First-principles data

Pt2Si3 [P63/mmc] | OFR2 | average DOS within approximately ±0.4 eV of the Fermi level 0.263 states/eV per atom
PbTe₂ (001) surface [Pa-3], thickness t = 7.6 Å | r²SCAN | average nearest-neighbor distance 2.834 Å | slab thickness between the outermost nuclei 5.152 Å | minimum distance between any two atoms 2.751 Å
AlInN₆Sc₄ [P3m1], Hg_In center, substitution level 1/4 | DD-RSH-CAM (remark: doubtful) | total spin moment m_s of the cell 0.000 Bohr magnetons | maximum spin magnetic moment on a single atom 0.064 Bohr magnetons
Ge₆Se₃SnTe₄ [Cm], neutral Hᵢ center, 56-atom simulation cell, with respect to the elemental phases | OFR2 (remark: doubtful: it includes the strain energy of another functional's geometry) | formation energy E_f 1.00 eV